DFT results

Q: What does r²SCAN + Landauer transport give for Mn solute at the fcc Ir Σ3 (112)[1-10] STGB (substitutional at Ir site, 5.52 solute atoms/nm²) (remark: this method missed its lab check on pure metals' clean boundaries; what a magnetic solute adds depends strongly on the functional; may not be converged)?
A: The specific resistance of one spin channel alone (spin up) is 1.42 fΩ m² and the specific resistance of one spin channel alone (spin down) is 2.12 fΩ m².